Computed values

Task: estimate the r2SCAN ΔSCF on r2SCAN+rVV10 geometries result for a surface O atom (bonded to Si, and to Si of the adsorbate; 0.4 Å below the adsorbate-free surface's top heavy atom) beside the adsorbed product of the step O-H* + SiH2I2 → O-SiH2I* + HI on amorphous SiO2 with 4.1 OH per nm² (coverage 0.69 per nm²) (remark: its lab check passed, but had no case like this; one small patch, and a learned potential made the glass; the surface is metastable, as it has a lower form; the product may have lower forms).
Answer: core-level O 1s binding energy (from the vacuum level of the adsorbate-free surface, calibrated to one measured line) 538.29 eV, core-level O 1s binding-energy shift (relative to the substrate's own line) 0.08 eV, initial-state part of the O 1s shift (relative to the substrate's own line) 0.10 eV and final-state (screening) part of the O 1s shift (relative to the substrate's own line) -0.02 eV

Task: estimate the PBEsol ΔSCF on r2SCAN+rVV10 geometries result for a surface O atom (bonded to 2 Hf, and to C of the adsorbate; 0.2 Å above the adsorbate-free surface's top heavy atom) beside intact adsorbed acetylacetone (enol) on bare monoclinic HfO2(001) (coverage 0.95 per nm²) (remark: its lab check passed, but had no case like this; the surface is metastable, as it has a lower form; at best metastable, as a reacted form is lower; a bond of the surface opens).
Answer: core-level O 1s binding energy (from the vacuum level of the adsorbate-free surface, calibrated to one measured line) 537.14 eV and core-level O 1s binding-energy shift (relative to the substrate's own line) 0.96 eV

Task: estimate the r2SCAN ΔSCF on r2SCAN+rVV10 geometries result for a surface O atom (bonded to H and Ga, and to In of the adsorbate; 0.4 Å below the adsorbate-free surface's top heavy atom) beside intact adsorbed InCp on am-InGaZnO4 with a surface OH concentration of 6.9 per nm² (θ = 0.86 nm⁻²) (remark: its lab check passed, but had no case like this; one small patch, and a learned potential made the glass; the surface is metastable, as it has a lower form; partly dissociated, with a bond stretched by over 18%).
Answer: core-level O 1s binding energy (from the vacuum level of the adsorbate-free surface, calibrated to one measured line) 536.85 eV, core-level O 1s binding-energy shift (relative to the substrate's own line) 2.30 eV, initial-state part of the O 1s shift (relative to the substrate's own line) 1.12 eV and final-state (screening) part of the O 1s shift (relative to the substrate's own line) 1.18 eV

Task: estimate the PBEsol ΔSCF on r2SCAN+rVV10 geometries result for an O atom (bonded to 2 H, and to Al of the surface; donating an H bond to O) of intact adsorbed H2O on clean surface of Al2O3 in the amorphous phase (θ = 0.90 nm⁻²) (remark: one small patch, and a learned potential made the glass; at best metastable, as a reacted form is lower).
Answer: core-level O 1s binding energy (from the vacuum level of the adsorbate-free surface, calibrated to one measured line) 539.89 eV and core-level O 1s binding-energy shift (relative to the substrate's own line) 3.00 eV

Task: estimate the r2SCAN ΔSCF on r2SCAN+rVV10 geometries result for an O atom (in C8H10O2Ru; bonded to C, and to Ru of the surface; one of 2 alike) of the adsorbed product of the step Ru(dmbd)(CO)3 → Ru(dmbd)(CO)2* + CO* (dmbd = 2,3-dimethylbutadiene) on (2×2)-O/Ru(0001) (0.25 ML, hcp hollow) (θ = 0.99 nm⁻²) (remark: its lab check passed, but had no case like this; the product may have lower forms).
Answer: core-level O 1s binding energy (from the Fermi level, calibrated to one measured line) 531.02 eV

Task: estimate the r2SCAN ΔSCF on r2SCAN+rVV10 geometries result for an O atom (in C2H3O2; bonded to C, and to Zr of the surface; one of 2 alike) of reacted acetic acid (split into C2H3O2 (on Zr) and H (on O)) on bare monoclinic ZrO2(-111) (coverage 0.75 per nm²) (remark: its lab check passed, but had no case like this; other products may be lower).
Answer: core-level O 1s binding energy (from the vacuum level of the adsorbate-free surface, calibrated to one measured line) 537.12 eV, core-level O 1s binding-energy shift (relative to the substrate's own line) 1.97 eV, initial-state part of the O 1s shift (relative to the substrate's own line) 0.78 eV and final-state (screening) part of the O 1s shift (relative to the substrate's own line) 1.19 eV

Q: What does r2SCAN ΔSCF on r2SCAN+rVV10 geometries give for an O atom (bonded to 2 Al and Ni of the surface) of adsorbed atomic O on bare, unpassivated (110) NiAl (θ = 1.08 nm⁻²) (remark: its lab check passed, but had no case like this)?
A: The core-level O 1s binding energy (from the Fermi level, calibrated to one measured line) is 529.70 eV.